Q: What does LAK on r²SCAN geometries give for a Zn atom (neighbours O at 1.88, 1.91 and 1.96 Å; H at 1.57 Å; nearest metal Ga at 2.86 Å; 1.57 Å from the defect) at interstitial H (charge 0; as H on metal; nearest metals Zn at 1.6 Å, Ga at 3.5 Å, Ga at 4.1 Å, Ga at 4.2 Å and In at 4.4 Å) in low-density a-InGaZnO4 (ρ = 4.75 g/cm³) (remark: a learned potential made the glass; the isotropic part lacks core polarization; this form is never the stable one in HSE06)?
A: The a_iso(⁶⁷Zn) is -71.0 MHz, the ⁶⁷Zn hyperfine principal value (smallest in magnitude) is -47.0 MHz, the intermediate-magnitude ⁶⁷Zn A-tensor principal component is -61.0 MHz and the largest-magnitude ⁶⁷Zn A-tensor principal component is -105 MHz.